DFT results

Q: What does DFT (r2SCAN) give for BaSrZr2O6 [Imm2]?
A: The formation energy is -3.6 eV per atom.

Q: What does DFT (r2SCAN) give for CrGe2 [P6222] (no spin)?
A: The density is 8.03 g/cm³ and the cohesive energy is 3.50 eV/atom.

Task: estimate the DFT (r2SCAN) result for ZnCdMgO3 [P21/m].
Answer: volume 13 Å³ per atom

Task: estimate the r²SCAN+rVV10 result for CrMn2SbS6 [Cm].
Answer: formation energy -0.8 eV per atom